According to DFT-r2SCAN, Ca2CuAg intermetallic (space group P2_1/m, no. 11) has a plasma frequency of 4.84 eV, a Fermi velocity vF (rms) of 6.27 ×10⁵ m/s, a ρλ of 14.3 ×10⁻¹⁶ Ω m², a lowest plasma frequency ωp of 4.13 eV, a highest plasma frequency ωp in any direction of 5.80 eV and a ρ0λ along the best axis of 10.5 ×10⁻¹⁶ Ω m².